AgInCr4Se8 (F-43m), (100) surface, ending in half a plane of Ag over 2 Se, from the bulk band edges | r2SCAN | ionisation energy: 5.5 eV
AgCuHgSiSe4 (No. 82), (103) facet, Ag-terminated, with Se beneath, from the bulk band edges | HSE06 | ionisation energy: 5.8 eV
ZnGeAsP (Cc), (010) surface, ending in ZnGeAsP over ZnGeAsP, from the bulk band edges | r2SCAN | ionisation energy: 5.2 eV
beta-SeO2, (010) facet, O-terminated, with SeO beneath, from the bulk band edges | HSE06 | ionisation energy: 9.4 eV
rossite (CaV2O6·4H2O), (010) facet, H-terminated, with O (out of OH), H (out of OH), H and O beneath, from the bulk band edges | r2SCAN | ionisation energy: 6.8 eV
Sr2CuTeO6 (No. 87), (100) facet, terminated by 2 O, with Sr2CuTeO2 beneath, from the bulk band edges | HSE06 | ionisation energy: 7.3 eV
Sr2SnSbAs (No. 11), (10-1) facet, Sn-terminated, with Sb beneath, from the bulk band edges | HSE06 | ionisation energy: 3.8 eV
BeAl2SiN4 (No. 121), (102) facet, BeAl2SiN4-terminated, with BeAl2SiN4 beneath, from the bulk band edges | r2SCAN | ionisation energy: 6.6 eV
CsMgBr3 (No. 194), (11-20) facet, Br-terminated, with CsMgBr beneath, from the bulk band edges | r2SCAN+rVV10 | ionisation energy: 6.9 eV
C7H12Li2O11S (No. 2), (1-10) facet, O-terminated, with H beneath, from the bulk band edges | HSE06 | ionisation energy: 6.5 eV
Cs2PdBi2 (Cmcm), (110) surface, ending in Cs over Bi and Cs, from the bulk band edges | r2SCAN+rVV10 | ionisation energy: 2.6 eV
FeSi64 (P-43m), (100) surface, ending in 8 Si over FeSi8, from the bulk band edges | r2SCAN | ionisation energy: 4.9 eV